DFT results

Formula, Symmetry, Case, Method, Result
SnGeSi4, Imm2, -, DFT-PBEsol, longest distance from Ge to its first shell of neighbours 2.421 Å
Ge2SeSnTe2, No. 44, -, DFT-PBE, longest distance from Ge to its first shell of neighbours 3.337 Å
GeSi, No. 51, +1.2% biaxial strain parallel to (100), DFT-PBE, longest distance from Ge to its first shell of neighbours 2.479 Å; strain normal to the (100) plane -0.493 %
SnSi7C5Ge3, Pm, -1.5% biaxial strain in the (010) plane, DFT-PBEsol, longest distance from Ge to its first shell of neighbours 2.593 Å; strain normal to the (010) plane 1.318 %
GeO2, No. 56, +3% biaxial strain parallel to (001), DFT-r2SCAN, longest distance from Ge to its first shell of neighbours 1.760 Å; strain normal to the (001) plane -4.011 %
GePt3Si, No. 63, -2% biaxial strain parallel to (001), DFT-r2SCAN, longest distance from Ge to its first shell of neighbours 2.603 Å; strain normal to the (001) plane 2.522 %
GeIrNiSi, No. 26, "ε_[010] = -1%, uniaxial", DFT-PBEsol, longest distance from Ge to its first shell of neighbours 2.772 Å; mean transverse strain 0.389 %
As2GeS2Te2, No. 44, 4 GPa, DFT-r2SCAN, longest distance from Ge to its first shell of neighbours 2.225 Å; change in volume -7.984 %